Benchmark for köttigite (Zn3(AsO4)2·8H2O)

Density. Calculations give 3.39 g/cm³ with r²SCAN+rVV10. Experiment gives 3.33 g/cm³ (koettigite), 3.309 g/cm³ (koettigite, 288 K), 3.3 g/cm³ (koettigite) and 3.31 g/cm³ (köttigite).